DFT results

* amorphous phase of InGaZnO₄ (3 K/ps quench), Ga atom (bonded to 4 O; 3.08 Å from the defect) at interstitial H (charge -1; as a hydroxyl; nearest metals Ga at 2.4 Å, In at 2.6 Å, Ga at 2.7 Å, Ga at 2.9 Å and Zn at 3.1 Å): r2SCAN meta-GGA (remark: not checked against measurements; a learned potential made the glass; metals trap two of the electrons, and in HSE06 such forms are almost never as stable as charge +1; without the cell's charged background, about 0.2 eV higher per unit of positive charge; with the core hole its sign may differ) initial-state Ga 1s binding-energy shift (relative to its element's mean in the defect-free film) 0.53 eV, initial-state Ga 1s binding-energy shift (relative to the same atom without the defect) 0.01 eV